formula & space group & case & functional & remark & substitution energy [eV] \\
\hline
TeS3 & Im-3m & I substituting for Te, 1 in 8 & DFT-LDA & - & 0.19 \\
CdIn2Se4 & P-42m & P substituting for Se, 1 in 16 & GGA-PBEsol & - & 1.95 \\
GaAl3O6 & R3 & Hg substituting for Al (site 3 of 3), 1 in 12 & GGA-PBEsol & doubtful: it includes the strain energy of another functional's geometry & 9.80 \\
Ga7AsSb6 & Cm & S substituting for Sb (site 3 of 6), 1 in 18 & r2SCAN+rVV10 & doubtful: it includes the strain energy of another functional's geometry & 0.01 \\
Zr3VC4 & Pm-3m & Mo substituting for V, 1 in 4 & r²SCAN & - & 0.33 \\
Pd2Si & No. 157 & Ge_{Si} (site 2 of 2), substituted fraction x = 1/9 & GGA-PBEsol & - & 0.77 \\
SnSi3 & No. 166 & Al_{Sn}, substituted fraction x = 1/8 & PET-OMAD-S (machine-learned potential) & - & 0.00 \\
Al7P3As4 & No. 5 & Zn_{Al} (site 2 of 4), substituted fraction x = 1/14 & GGA-PBE & - & 1.41 \\
InGaP2 & No. 31 & Pb_{Ga}, -2.25% (001) epitaxial strain, dopant fraction 1/8 & r2SCAN+rVV10 & doubtful: it includes the strain energy of another functional's geometry & 2.40 \\
CdZnO2 & No. 156 & P_{O} (next to 4 Zn), substituted fraction x = 1/16 & PBEsol+D3 & doubtful: it includes the strain energy of another functional's geometry & 4.54 \\
BaSrTi2O6 & No. 25 & Fe_{Ti} (site 1 of 2), substituted fraction x = 1/8 & r²SCAN & doubtful: the run may have ended in a false, metastable or unconverged electronic or spin state & 6.80 \\
MoSSe & No. 156 & In_{Mo} (site 1 of 4), substituted fraction x = 1/12 & PET-OMat-S+D3(BJ) (machine-learned potential) & - & 4.17 \\